ferroelectric orthorhombic HfO2, Sr_Hf center, net spin 2 μB at charge +2 and 1 μB at charge +1, in a metastable form at charge +1 | HSE06 (remark: the same atoms are lower as another defect; the host itself traps this carrier about as well) | (+/2+) level relative to the valence band maximum 0.61 eV | (+/2+) level's depth below the conduction band minimum 5.47 eV